Relaxed structures from a DFT study of interstitial F in Mg3CdTe4 (P-43m)

They can include metastable forms and reference structures, such as a clean host or a free molecule. Learned potentials proposed many of the starting structures, and made any amorphous part.

A periodic cell (Cd6FMg18Te24, charge -1), relaxed in r2SCAN+rVV10:
49
Lattice="6.4584 -6.4584 6.4584 6.4584 -6.4584 -6.4584 6.4584 12.9167 0" pbc="T T T"
Te 7.84 -4.883 -4.858
Te 11.293 -1.4 -4.861
Te 11.187 4.755 -4.865
Te 8.062 1.634 -4.807
Mg 10.008 -6.033 -3.537
Mg 9.654 6.454 -3.281
Mg 6.372 -3.253 -3.211
Mg 9.694 0.083 -3.194
Mg 12.948 3.325 -3.215
Te 8.238 -7.934 -1.823
Te 14.365 -1.821 -1.845
Te 8.166 -1.728 -1.705
Te 4.847 1.555 -1.659
Te 17.637 1.6 -1.691
Te 8.073 4.821 -1.654
Te 11.317 1.697 -1.621
Te 11.224 8.051 -1.623
Te 11.353 -4.909 -1.383
Cd 6.526 -6.511 -0.099
Mg 16.008 -3.225 -0.088
Cd 6.519 -0.104 -0.068
Cd 12.942 -0.101 -0.119
Mg 16.062 3.276 -0.095
Cd 6.487 6.576 -0.089
Mg 3.226 -3.217 0.008
Mg 9.671 3.228 0.016
Cd 13.05 -6.663 0.05
Mg 9.688 -3.266 0.069
Mg 3.538 2.894 0.429
Te 14.521 1.606 1.545
Te 11.211 -8.141 1.639
Te 4.875 -1.677 1.627
Te 11.264 -1.6 1.64
Te 8.116 1.552 1.603
Te 11.278 4.86 1.591
Te 8.081 8.138 1.639
Te 8.029 -4.836 1.654
F 4.609 1.855 1.858
Mg 6.027 2.9 2.91
Mg 12.879 3.2 3.143
Mg 9.645 -6.467 3.212
Mg 12.864 -3.232 3.22
Mg 9.576 6.379 3.217
Mg 6.473 -3.224 3.322
Mg 9.604 -0.088 3.304
Te 11.22 1.668 4.762
Te 14.512 4.776 4.785
Te 8.264 -1.867 4.978
Cd 12.784 6.374 6.368

A periodic cell (Cd6FMg18Te24, charge +1), relaxed in r2SCAN+rVV10 with forces of up to 0.12 eV/Å left:
49
Lattice="6.4584 -6.4584 6.4584 6.4584 -6.4584 -6.4584 6.4584 12.9167 0" pbc="T T T"
F 9.41 -4.599 -4.762
Te 8.247 1.76 -4.794
Te 6.85 -5.842 -4.67
Te 11.414 -1.589 -4.697
Te 11.38 5.068 -4.424
Mg 9.646 -6.073 -3.494
Mg 9.724 0.002 -3.196
Mg 6.486 3.253 -3.21
Mg 6.197 -3.344 -3.132
Mg 13.023 -3.257 -3.146
Mg 9.533 6.636 -2.951
Mg 13.034 3.299 -2.9
Te 8.121 -1.8 -1.763
Te 8.272 -7.879 -1.576
Te 11.343 -4.826 -1.596
Te 14.649 -1.574 -1.602
Te 4.891 1.625 -1.611
Te 11.277 1.645 -1.548
Te 8.063 4.805 -1.52
Te 11.15 8.17 -1.327
Cd 6.58 -0.069 -0.111
Cd 13.093 -6.39 -0.012
Mg 9.745 -3.229 0.015
Mg 16.284 -3.096 0.006
Cd 12.939 -0.015 0.026
Cd 6.434 6.505 0.032
Mg 9.721 -9.553 0.081
Cd 6.525 -6.418 0.07
Mg 9.679 3.202 0.109
Mg 3.166 -3.054 0.228
Mg 3.472 3.066 0.305
Te 11.418 -8.026 1.633
Te 14.603 1.652 1.613
Te 11.286 4.871 1.65
Te 8.104 -4.728 1.705
Te 11.307 -1.62 1.669
Te 4.85 -1.431 1.662
Te 8.121 1.53 1.694
Te 7.94 8.237 1.68
Mg 12.898 3.198 3.148
Mg 9.586 6.519 3.091
Mg 9.786 -6.385 3.167
Mg 6.51 -3.018 3.229
Mg 9.703 -0.076 3.35
Te 4.616 -4.577 4.574
Te 8.212 -8.169 4.66
Te 11.303 1.686 4.843
Te 8.244 -1.797 5.054
Cd 6.501 -6.255 5.517

A periodic cell (Cd6FMg18Te24, charge +3), relaxed in r2SCAN+rVV10 with forces of up to 0.13 eV/Å left:
49
Lattice="6.4584 -6.4584 6.4584 6.4584 -6.4584 -6.4584 6.4584 12.9167 0" pbc="T T T"
Te 8.018 1.538 -4.801
Te 11.394 -1.523 -4.575
Te 11.143 4.687 -4.588
F 8.063 -4.844 -3.618
Mg 9.379 -6.123 -3.119
Mg 6.759 -3.558 -3.108
Mg 13.046 -3.22 -3.09
Mg 9.638 0.075 -3.107
Mg 12.989 3.162 -3.119
Mg 9.55 6.456 -3.09
Te 8.145 -8.104 -1.605
Te 11.33 -4.825 -1.621
Te 8.044 -1.604 -1.597
Te 1.685 -1.513 -1.608
Te 4.72 1.536 -1.584
Te 11.29 1.645 -1.556
Te 11.238 8.09 -1.62
Te 14.633 -1.556 -1.529
Te 7.991 4.74 -1.529
Mg 3.931 3.908 -0.335
Cd 18.804 -0.502 -0.168
Mg 9.761 -3.148 -0.067
Cd 12.815 6.349 -0.085
Mg 9.7 -9.642 0.108
Cd 12.735 -6.515 0.119
Mg 16.067 -3.294 0.08
Mg 3.341 -3.159 0.066
Cd 12.924 0.038 0.069
Mg 9.685 3.197 0.066
Cd 6.537 6.522 0.125
Cd 6.447 -0.128 0.178
Te 8.087 -4.833 1.364
Te 11.277 -1.621 1.67
Te 8.062 1.614 1.685
Te 14.556 1.663 1.708
Te 11.271 4.809 1.677
Te 8.18 8.174 1.659
Te 11.446 -8.321 1.788
Te 4.626 -1.449 1.805
Mg 9.678 -6.489 2.907
Mg 6.469 -3.22 2.925
Mg 12.937 -3.201 3.15
Mg 9.739 0.051 3.2
Mg 12.839 3.189 3.238
Mg 9.695 6.448 3.207
Te 4.936 -4.742 4.84
Te 8.027 -1.733 4.875
Te 11.274 1.605 4.933
Te 8.158 -4.812 5.312

A periodic cell (Cd6FMg18Te24, charge +2, atomic moments summing to 0.6 μB), relaxed in r2SCAN+rVV10 with forces of up to 0.21 eV/Å left:
49
Lattice="6.4584 -6.4584 6.4584 6.4584 -6.4584 -6.4584 6.4584 12.9167 0" pbc="T T T"
Te 11.258 -1.63 -4.753
Te 8.042 1.577 -4.764
Te 11.091 4.521 -4.536
F 8.132 -4.769 -3.717
Mg 9.418 -6.066 -3.155
Mg 6.797 -3.49 -3.208
Mg 12.93 -3.245 -3.186
Mg 9.662 0.011 -3.155
Mg 6.511 3.258 -3.2
Mg 9.676 6.516 -3.127
Mg 12.993 3.091 -3.039
Te 8.235 11.057 -1.768
Te 4.818 1.66 -1.656
Te 8.131 -8.033 -1.636
Te 4.927 -4.832 -1.624
Te 11.258 -4.759 -1.569
Te 14.592 -1.665 -1.583
Te 8.089 -1.641 -1.581
Te 8.112 4.844 -1.568
Te 11.301 1.551 -1.528
Mg 3.508 3.693 -0.408
Mg 16.065 -3.375 0.014
Cd 6.473 0.049 -0.014
Mg 9.729 3.239 0.011
Mg 9.698 -9.518 0.12
Cd 6.492 -6.464 0.051
Cd 12.787 -6.432 0.093
Mg 3.402 -3.253 0.075
Mg 9.715 -3.155 0.065
Cd 12.934 -0.082 0.067
Cd 6.528 6.443 0.124
Cd 6.426 11.903 0.207
Te 8.074 -4.76 1.65
Te 4.588 -1.284 1.618
Te 14.644 1.591 1.579
Te 8.086 1.693 1.617
Te 11.293 -1.614 1.738
Te 11.36 4.783 1.664
Te 8.208 8.11 1.715
Te 11.443 -8.213 1.791
Mg 6.447 -2.881 2.941
Mg 9.726 -6.417 3.176
Mg 9.731 0.142 3.193
Mg 12.908 3.056 3.157
Mg 9.712 6.316 3.219
Te 4.768 -4.487 4.595
Te 7.992 -1.406 4.743
Te 11.351 1.603 4.916
Te 7.169 -4.958 5.822

A periodic cell (Cd6FMg18Te24, charge +1), relaxed in r2SCAN+rVV10 with forces of up to 0.18 eV/Å left:
49
Lattice="6.4584 -6.4584 6.4584 6.4584 -6.4584 -6.4584 6.4584 12.9167 0" pbc="T T T"
Cd 12.917 6.398 -6.425
Te 8.031 -4.816 -4.748
Te 11.287 4.816 -4.719
Te 11.6 -1.47 -4.57
Mg 9.001 -0.259 -3.346
Mg 9.56 6.478 -3.314
Mg 9.639 -6.487 -3.212
Mg 6.235 -3.346 -3.204
Mg 6.412 3.255 -3.144
Mg 12.593 3.191 -2.867
Te 11.491 0.444 -2.506
Te 11.298 -4.795 -1.742
Te 14.853 -1.808 -1.648
Te 1.655 -1.652 -1.607
Te 8.111 4.819 -1.614
Te 14.502 4.833 -1.612
Te 11.133 7.997 -1.578
Te 11.323 -11.237 -1.529
Te 7.853 -1.855 -1.52
Te 4.824 1.71 -1.464
F 11.347 2.954 -1.371
Cd 13.056 -0.376 -0.073
Mg 9.99 3.418 -0.12
Cd 12.78 -6.465 -0.036
Cd 6.486 -6.417 0.04
Mg 9.716 -3.289 -0.015
Mg 16.096 3.267 0.024
Mg 16.334 -3.35 0.11
Mg 3.243 -3.201 0.073
Cd 6.474 0.015 0.112
Mg 3.077 3.228 0.062
Cd 6.766 6.621 0.074
Te 14.395 1.597 1.487
Te 8.355 1.655 1.453
Te 14.402 -4.768 1.572
Te 11.269 -1.689 1.631
Te 11.211 -8.049 1.691
Te 8.115 -4.783 1.689
Te 4.847 -1.62 1.716
Te 11.329 4.928 1.746
Te 8.087 8.315 1.848
Mg 9.772 0.03 3.226
Mg 12.924 3.223 3.243
Mg 9.674 -6.389 3.332
Mg 6.49 -3.207 3.309
Mg 6.763 3.061 3.257
Mg 9.725 6.585 3.275
Te 8.131 -1.541 4.867
Te 11.406 1.551 4.876

A periodic cell (Cd6FMg18Te24, atomic moments summing to 0.6 μB), relaxed in r2SCAN+rVV10 with forces of up to 0.14 eV/Å left:
49
Lattice="6.4584 -6.4584 6.4584 6.4584 -6.4584 -6.4584 6.4584 12.9167 0" pbc="T T T"
Te 8.097 -4.906 -4.809
Te 11.245 -1.626 -4.79
Te 8.137 1.556 -4.834
Te 11.283 4.775 -4.786
Mg 6.438 -3.28 -3.291
Mg 9.697 6.48 -3.274
Mg 9.763 -6.452 -3.196
Mg 6.529 3.122 -3.227
Mg 9.715 0.02 -3.142
Mg 12.818 3.174 -3.098
Te 11.471 -4.746 -1.806
Te 8.112 -8.096 -1.666
Te 8.136 -1.767 -1.701
Te 8.028 4.908 -1.724
Te 1.664 -1.659 -1.615
Te 14.521 -1.597 -1.56
Te 4.867 1.575 -1.588
Te 11.273 8.088 -1.634
Te 11.062 1.745 -1.396
Cd 12.9 -6.433 -0.063
Mg 9.806 -3.307 -0.086
Cd 6.351 -0.322 -0.109
Mg 9.705 -9.676 -0.026
Cd 6.555 -6.398 -0.041
Mg 16.114 -3.218 0.019
Cd 12.861 0.063 0.016
Cd 6.38 6.452 -0.009
Mg 9.582 9.561 0.031
Cd 6.444 12.855 0.009
Mg 3.26 3.151 0.077
Mg 9.509 3.605 0.219
Te 11.297 -8.082 1.604
Te 8.198 -4.808 1.62
Te 11.381 -1.759 1.611
Te 14.567 1.667 1.613
F 8.207 3.867 1.573
Te 4.733 -1.803 1.679
Te 11.433 4.951 1.681
Te 7.987 8.04 1.718
Te 7.819 0.878 1.959
Mg 6.87 3.37 2.86
Mg 9.715 -6.486 3.242
Mg 6.489 -3.31 3.227
Mg 12.953 3.239 3.228
Mg 9.67 6.415 3.254
Mg 9.896 -0.255 3.359
Te 11.255 1.678 4.798
Te 11.292 8.058 4.839
Te 8.097 -1.74 4.883

A periodic cell (Cd6FMg18Te24, atomic moments summing to 0.6 μB), relaxed in r2SCAN+rVV10 with forces of up to 0.22 eV/Å left:
49
Lattice="6.4584 -6.4584 6.4584 6.4584 -6.4584 -6.4584 6.4584 12.9167 0" pbc="T T T"
Cd 12.917 6.443 -6.441
Te 8.116 -4.8 -4.875
Te 11.315 4.784 -4.758
Te 11.084 -1.461 -4.736
Mg 9.72 -6.39 -3.256
Mg 6.546 -3.155 -3.277
Mg 12.793 -3.103 -3.281
Mg 13.206 3.29 -3.343
Mg 6.518 3.24 -3.178
Mg 9.795 6.477 -3.132
Mg 9.577 0.444 -2.882
Te 12.075 1.273 -1.806
Te 4.965 -4.772 -1.651
Te 14.574 -1.604 -1.701
F 9.134 1.909 -1.697
Te 8.187 -8.033 -1.623
Te 11.28 -4.762 -1.64
Te 8.112 -1.575 -1.615
Te 4.857 1.656 -1.6
Te 7.968 5.037 -1.641
Mg 9.341 3.098 -0.236
Mg 9.758 -9.703 -0.054
Mg 3.294 -3.178 -0.125
Cd 12.916 -6.437 -0.045
Mg 9.664 -3.207 -0.009
Mg 16.148 -3.186 0.004
Cd 6.452 -0.016 0.04
Mg 3.261 3.302 -0.007
Cd 12.921 6.424 0.018
Cd 6.298 6.533 0.078
Cd 13.135 -0.155 0.379
Te 11.219 4.618 1.387
Te 8.225 8.082 1.479
Te 11.3 -8.07 1.61
Te 8.095 -4.83 1.63
Te 14.513 -4.76 1.561
Te 4.799 -1.644 1.642
Te 11.229 -1.657 1.719
Te 7.994 1.672 1.701
Te 14.712 1.682 1.723
Mg 9.761 6.375 3.06
Mg 9.728 -6.416 3.228
Mg 6.45 -3.245 3.215
Mg 9.642 0.066 3.25
Mg 12.908 3.257 3.161
Te 8.076 -8.059 4.772
Te 8.075 -1.631 4.794
Te 11.252 1.724 4.788
Te 11.283 8.008 4.764

A periodic cell (Cd6FMg18Te24, charge -1), relaxed in r2SCAN+rVV10 with forces of up to 0.13 eV/Å left:
49
Lattice="6.4584 -6.4584 6.4584 6.4584 -6.4584 -6.4584 6.4584 12.9167 0" pbc="T T T"
Te 8.114 -4.855 -4.84
Te 11.361 4.85 -4.821
Mg 6.001 -3.514 -3.561
Mg 9.971 6.934 -3.535
Mg 9.581 -0.027 -3.257
Mg 9.636 -6.487 -3.155
Mg 12.944 3.274 -3.142
Te 7.923 -1.76 -1.841
Te 8.232 5.029 -1.816
Te 11.248 -4.727 -1.703
Te 1.752 -1.709 -1.719
Te 14.54 -1.624 -1.667
Te 11.179 1.65 -1.699
Te 4.871 1.735 -1.605
Te 8.271 -8.269 -1.493
Te 4.913 -4.885 -1.387
Cd 12.969 -6.285 -0.105
Mg 9.557 -3.182 -0.093
Cd 0.133 -0.102 -0.064
Cd 6.505 -0.061 -0.109
Cd 12.765 -0.056 -0.113
Mg 9.625 3.333 -0.098
Cd 6.546 6.469 -0.092
Mg 16.161 -3.152 0.029
Mg 3.224 3.273 0.03
Mg 3.277 -3.231 0.072
Cd 13.068 6.298 0.061
Mg 9.975 -9.964 0.412
Te 8.08 1.66 1.543
Te 11.314 -7.801 1.573
Te 14.542 -4.723 1.634
Te 11.186 -1.656 1.593
Te 14.269 1.611 1.566
Te 11.22 4.836 1.643
Te 4.841 4.914 1.585
Te 8.076 -4.778 1.656
Te 4.836 -1.561 1.657
Te 8.06 8.133 1.659
F 10.975 -10.972 1.889
Mg 6.452 3.265 3.14
Mg 6.432 -3.194 3.245
Mg 12.943 -3.09 3.243
Mg 9.678 0.061 3.183
Mg 12.84 3.251 3.236
Mg 9.683 6.52 3.236
Mg 9.723 -6.329 3.254
Te 4.893 -4.868 4.837
Te 8.104 -1.584 4.81
Te 11.241 1.661 4.853

A periodic cell (Cd6FMg18Te24, charge +1), relaxed in r2SCAN+rVV10 with forces of up to 0.18 eV/Å left:
49
Lattice="6.4584 -6.4584 6.4584 6.4584 -6.4584 -6.4584 6.4584 12.9167 0" pbc="T T T"
Te 8.047 -4.71 -4.935
Te 8.194 1.503 -4.896
Te 11.341 -1.641 -4.797
Te 11.283 4.809 -4.798
Mg 6.422 -3.156 -3.275
Mg 9.731 6.525 -3.271
Mg 9.61 -6.329 -3.236
Mg 9.752 -0.017 -3.169
Mg 6.687 3.084 -3.217
Mg 12.804 3.214 -3.095
Te 11.299 -4.636 -1.812
Te 8.057 -8.025 -1.665
Te 14.548 -1.657 -1.682
Te 8.093 4.92 -1.701
Te 4.829 -4.764 -1.647
Te 8.108 -1.663 -1.633
Te 17.719 1.643 -1.555
Te 5.016 1.57 -1.541
Te 11.104 1.689 -1.429
Cd 12.729 -6.268 -0.055
Cd 12.934 0.003 -0.062
Mg 9.64 -9.611 -0.018
Cd 6.455 -6.412 -0.01
Mg 9.685 -3.266 -0.016
Mg 16.118 -3.184 0.006
Mg 3.437 3.161 0.047
Mg 9.522 9.583 -0.038
Cd 6.446 12.869 -0.002
Cd 6.336 -0.381 0.101
Cd 6.514 6.47 0.061
Mg 9.483 3.431 0.164
F 8.082 3.069 1.416
Te 11.256 -8.009 1.594
Te 11.521 -1.882 1.561
Te 14.552 1.648 1.586
Te 8.111 -4.81 1.663
Te 4.537 -1.758 1.691
Te 11.295 4.897 1.655
Te 8.033 8.097 1.766
Te 7.939 0.478 2.492
Mg 6.82 3.154 2.916
Mg 6.289 -3.34 3.126
Mg 12.976 3.295 3.164
Mg 9.742 -6.397 3.277
Mg 9.71 6.479 3.281
Mg 10.436 -0.211 3.368
Te 7.857 -1.437 4.561
Te 8.113 -8.049 4.795
Te 11.43 1.761 4.913

A periodic cell (Cd6FMg18Te24, charge +2, atomic moments summing to 0.6 μB), relaxed in r2SCAN+rVV10 with forces of up to 0.19 eV/Å left:
49
Lattice="6.4584 -6.4584 6.4584 6.4584 -6.4584 -6.4584 6.4584 12.9167 0" pbc="T T T"
Te 11.262 -1.584 -4.855
Te 8.101 -4.94 -4.781
Te 11.279 4.992 -4.798
Mg 9.778 6.923 -3.507
Mg 9.589 0.062 -3.383
Mg 13.03 3.441 -3.268
Mg 6.567 -3.238 -3.184
Mg 9.711 -6.529 -3.136
Mg 6.48 3.25 -2.923
Te 14.695 -1.766 -1.897
Te 11.144 1.874 -1.889
Te 8.17 5.133 -1.707
Te 4.916 -4.796 -1.584
Te 11.328 -4.788 -1.649
Te 8.182 -1.561 -1.642
Te 17.76 1.6 -1.595
Te 4.759 1.617 -1.541
Te 8.261 -8.248 -1.431
Cd 12.979 0.091 -1.006
Mg 9.759 -3.174 -0.071
Cd 6.657 -6.401 -0.036
Mg 3.273 -3.204 -0.018
Cd 6.456 -0.044 -0.007
Mg 9.701 3.403 -0.035
Cd 12.857 -6.426 0.062
Mg 3.168 3.209 0.082
Cd 6.454 6.555 0.059
Mg 16.048 -3.059 0.193
Mg 9.871 -9.869 0.306
Te 8.136 1.681 1.5
Te 4.835 -1.629 1.649
Te 11.411 4.861 1.551
Te 8.207 -4.703 1.666
Te 14.386 -4.667 1.688
F 15.726 1.866 1.709
Te 8.12 8.169 1.659
Te 11.36 -8.067 1.759
Te 13.145 0.414 1.78
Te 11.17 -1.505 2.033
Mg 6.412 3.177 3.067
Mg 9.809 6.512 3.119
Mg 9.672 -6.469 3.253
Mg 6.436 -3.22 3.255
Mg 12.621 3.114 3.307
Mg 9.414 0.209 3.482
Te 14.524 4.646 4.68
Te 8.003 -1.646 4.929
Te 11.094 1.706 5.076
Cd 6.565 -6.533 6.347

A periodic cell (Cd6FMg18Te24, charge +2, atomic moments summing to 0.6 μB), relaxed in r2SCAN+rVV10 with forces of up to 0.22 eV/Å left:
49
Lattice="6.4584 -6.4584 6.4584 6.4584 -6.4584 -6.4584 6.4584 12.9167 0" pbc="T T T"
Cd 6.498 -6.45 -6.398
Te 11.079 5.085 -4.796
Te 8.071 -4.891 -4.673
Te 11.16 -1.857 -4.658
Mg 6.439 3.021 -3.277
Mg 9.753 -6.496 -3.162
Mg 9.634 0.026 -3.215
Mg 12.565 3.456 -3.198
Mg 12.988 -3.302 -3.083
Mg 6.458 -3.245 -3.1
Mg 9.601 6.671 -3.08
Te 14.547 -1.337 -1.863
Te 8.273 4.546 -1.791
Te 11.315 1.575 -1.659
Te 14.58 4.661 -1.732
Te 8.171 -1.673 -1.566
Te 11.32 -4.876 -1.54
Te 4.853 -4.836 -1.453
Te 4.89 1.521 -1.528
Te 8.188 11.086 -1.302
Cd 6.609 -6.55 -0.048
Cd 12.908 -6.58 0.037
Mg 15.87 -2.862 0.038
Cd 12.96 0.017 0.034
Mg 16.161 3.163 0.036
Cd 6.558 5.476 0.029
Mg 9.721 -3.301 0.102
Cd 6.58 -0.065 0.104
Mg 3.184 3.028 0.053
Mg 9.814 3.121 0.076
Te 6.539 8.261 0.386
Mg 9.831 9.409 0.46
Te 14.596 -4.854 1.524
Te 11.273 4.915 1.615
Te 11.288 -8.184 1.699
Te 8.166 -4.969 1.727
Te 11.381 -1.671 1.668
Te 14.455 1.722 1.718
Te 4.938 -1.646 1.757
Te 8.225 1.605 1.784
F 9.21 8.176 1.819
Mg 9.803 6.81 3.023
Mg 12.967 3.472 3.241
Mg 6.577 -3.276 3.281
Mg 9.753 -0.17 3.293
Mg 9.75 -6.599 3.367
Te 4.914 -4.814 4.876
Te 8.182 -1.712 4.92
Te 11.11 1.985 4.86

A periodic cell (Cd6FMg18Te24, charge +1), relaxed in r2SCAN+rVV10 with forces of up to 0.22 eV/Å left:
49
Lattice="6.4584 -6.4584 6.4584 6.4584 -6.4584 -6.4584 6.4584 12.9167 0" pbc="T T T"
F 9.957 4.675 -4.882
Te 11.129 -1.772 -4.839
Te 7.984 1.597 -4.719
Te 12.503 5.834 -4.667
Te 7.981 -5.071 -4.425
Mg 9.709 6.094 -3.536
Mg 9.675 -0.008 -3.231
Mg 13.197 3.336 -3.135
Mg 9.85 -6.624 -2.962
Mg 6.334 -3.281 -2.914
Te 11.262 1.795 -1.783
Te 14.47 -1.618 -1.657
Te 8.114 -1.64 -1.577
Te 4.735 1.577 -1.622
Te 8.049 4.821 -1.632
Te 11.082 7.91 -1.599
Te 11.322 -4.8 -1.531
Te 8.224 -8.144 -1.339
Cd 12.806 0.07 -0.123
Cd 12.955 -6.496 0.02
Cd 6.451 0.015 -0.002
Mg 3.072 3.069 -0.013
Mg 9.636 3.226 -0.007
Cd 6.29 6.383 -0.046
Cd 12.831 6.448 0.041
Mg 9.7 -3.195 0.089
Mg 9.649 9.583 0.066
Mg 16.211 3.088 0.213
Mg 15.892 -3.058 0.254
Te 8.078 -4.853 1.624
Te 4.776 -1.632 1.597
Te 14.513 1.47 1.643
Te 7.958 8.033 1.601
Te 11.433 -8.207 1.674
Te 11.264 -1.531 1.676
Te 8.076 1.615 1.651
Te 11.268 4.744 1.676
Mg 9.771 -6.499 3.079
Mg 6.471 -3.185 3.131
Mg 9.59 6.399 3.141
Mg 12.86 3.052 3.221
Mg 6.424 3.201 3.212
Mg 12.819 -3.209 3.285
Mg 9.68 0.07 3.336
Te 14.739 4.615 4.58
Te 11.149 8.19 4.644
Te 8.072 -1.687 4.83
Te 11.133 1.797 5.031
Cd 12.853 6.288 5.538

A periodic cell (Cd6FMg18Te24, charge +1), relaxed in r2SCAN+rVV10 with forces of up to 0.17 eV/Å left:
49
Lattice="6.4584 -6.4584 6.4584 6.4584 -6.4584 -6.4584 6.4584 12.9167 0" pbc="T T T"
Te 11.241 4.881 -4.99
Te 8.079 -4.835 -4.869
Te 11.131 -1.435 -4.617
Mg 13.163 3.293 -3.941
Mg 9.698 -6.462 -3.376
Mg 6.448 -3.268 -3.257
Mg 12.777 -3.218 -3.25
Mg 9.781 6.277 -3.057
Mg 9.391 0.204 -2.988
Te 14.512 -1.682 -1.677
Te 4.991 -4.973 -1.635
Te 11.18 -4.906 -1.641
Te 7.955 -1.681 -1.585
F 9.893 1.359 -1.552
Te 4.811 1.733 -1.607
Te 8.046 4.684 -1.634
Te 12.412 2.49 -1.441
Te 14.373 4.508 -1.36
Mg 9.685 2.864 -0.3
Mg 3.343 -3.3 -0.187
Mg 16.128 -3.294 -0.081
Cd 12.931 -6.475 -0.034
Mg 9.649 -3.212 -0.029
Cd 6.388 0.035 0.039
Cd 6.405 6.309 0.009
Cd 13.259 0.053 0.117
Mg 3.262 3.337 0.086
Mg 16.293 3.06 0.17
Cd 12.807 6.375 0.283
Te 8.305 7.913 1.39
Te 11.252 -1.461 1.462
Te 14.466 -4.753 1.595
Te 4.777 -1.715 1.608
Te 8.023 1.682 1.643
Te 11.114 4.598 1.625
Te 11.303 -8.064 1.658
Te 8.121 -4.843 1.659
Te 14.732 1.592 1.905
Mg 12.791 -3.13 3.114
Mg 6.486 -3.221 3.224
Mg 9.641 0.039 3.188
Mg 12.884 3.201 3.247
Mg 9.709 6.362 3.227
Mg 9.726 -6.422 3.28
Te 8.123 -8.123 4.777
Te 8.117 -1.635 4.812
Te 11.299 1.551 4.828
Te 11.273 8.081 4.752
Cd 6.501 -6.432 6.331

A periodic cell (Cd6FMg18Te24, atomic moments summing to 0.6 μB), relaxed in r2SCAN+rVV10 with forces of up to 0.16 eV/Å left:
49
Lattice="6.4584 -6.4584 6.4584 6.4584 -6.4584 -6.4584 6.4584 12.9167 0" pbc="T T T"
Te 8.069 -4.833 -4.905
Te 11.215 -1.671 -4.81
Te 8.045 1.632 -4.789
Te 11.268 4.867 -4.798
Mg 9.652 -6.439 -3.261
Mg 6.429 -3.246 -3.306
Mg 12.822 -3.239 -3.186
Mg 9.661 0.007 -3.222
Mg 12.862 3.243 -3.204
Mg 6.475 3.218 -3.124
Mg 9.616 6.376 -3.136
Te 8.068 -1.679 -1.663
Te 14.644 -1.724 -1.709
Te 4.709 1.601 -1.693
Te 11.228 8.135 -1.692
Te 11.321 -11.193 -1.61
Te 8.082 -8.077 -1.636
Te 11.226 -4.845 -1.604
Te 11.314 1.561 -1.621
Te 8.25 4.599 -1.446
Cd 12.964 -6.477 -0.062
Cd 6.493 -6.329 -0.086
Cd 6.3 -0.112 -0.122
Cd 13.029 -0.089 -0.061
Mg 3.168 3.282 -0.082
Mg 9.547 9.693 -0.096
Mg 9.689 -3.196 0.031
Mg 16.119 3.24 0.034
Mg 16.145 -3.242 0.085
Cd 6.602 6.275 0.088
Mg 9.985 2.918 0.433
Te 11.278 -8.053 1.605
Te 4.696 -1.685 1.586
Te 11.366 -1.666 1.636
Te 7.792 1.541 1.613
Te 14.569 1.571 1.641
Te 11.284 5.094 1.61
Te 8.08 -4.765 1.651
Te 8.057 8.122 1.667
F 11.032 1.914 1.878
Mg 10.047 0.456 2.869
Mg 12.495 2.944 2.938
Mg 9.56 -6.539 3.211
Mg 6.459 -3.123 3.207
Mg 9.688 6.573 3.278
Te 14.334 4.656 4.636
Te 8.201 -1.462 4.662
Te 11.329 1.529 5.098
Cd 12.926 6.387 6.366

A periodic cell (Cd6FMg18Te24, charge -1), relaxed in r2SCAN+rVV10 with forces of up to 0.28 eV/Å left:
49
Lattice="6.4584 -6.4584 6.4584 6.4584 -6.4584 -6.4584 6.4584 12.9167 0" pbc="T T T"
Te 11.277 5.114 -4.894
Te 8.071 -4.725 -4.831
F 10.99 1.948 -4.529
Mg 9.979 0.497 -3.535
Mg 12.437 2.966 -3.54
Mg 9.57 -6.485 -3.263
Mg 12.91 -3.177 -3.16
Mg 6.473 -3.09 -3.223
Mg 9.701 6.594 -3.21
Te 8.214 -1.426 -1.822
Te 14.362 4.707 -1.841
Te 11.168 -4.812 -1.704
Te 8.166 4.787 -1.72
Te 4.847 -4.709 -1.612
Te 4.756 1.663 -1.618
Te 14.686 -1.781 -1.517
Te 11.338 1.599 -1.36
Cd 12.757 -6.508 -0.105
Mg 9.61 -3.125 -0.108
Cd 6.517 0.008 -0.106
Mg 16.002 3.283 -0.102
Cd 6.542 6.409 -0.072
Cd 12.936 6.412 -0.113
Mg 3.196 -3.177 0.021
Mg 3.227 3.311 0.021
Cd 13.039 -0.138 0.066
Mg 9.682 3.257 0.069
Mg 16.366 -3.457 0.351
Te 8.066 -4.794 1.536
Te 11.172 -8.111 1.586
Te 14.269 -4.838 1.567
Te 11.205 -1.629 1.639
Te 4.823 -1.548 1.58
Te 8.026 1.678 1.648
Te 4.877 4.861 1.622
Te 11.26 4.915 1.648
Te 8.084 8.083 1.613
Te 14.519 1.695 1.652
Mg 6.437 -3.193 3.137
Mg 9.654 -6.4 3.178
Mg 12.829 -3.205 3.236
Mg 9.65 0.058 3.213
Mg 12.865 3.284 3.227
Mg 9.61 6.452 3.288
Te 8.071 -8.035 4.808
Te 4.772 -4.722 4.75
Te 8.061 -1.621 4.787
Te 11.308 1.615 4.816
Cd 6.479 -6.282 6.365
